Simulation summary

HSE06 on r2SCAN geometries predicts that an O atom (bonded to 2 In, 1 Ga and 1 Zn; to 1 In, 1 Ga and 1 Zn without the defect; 3.60 Å from the defect) at an O vacancy holding one H (charge +1; as H on metal; the missing O was bonded to 1 In, 1 Ga and 2 Zn; nearest metals Ga at 2.0 Å, Zn at 2.2 Å, Zn at 2.4 Å, In at 3.0 Å and Ga at 3.1 Å) in amorphous InGaZnO$_4$ (a-InGaZnO$_4$) (remark: such values missed their lab check; a learned potential made the glass; the sign means little, as η is near 1) has a quadrupole coupling C_Q of ¹⁷O of -2.76 MHz.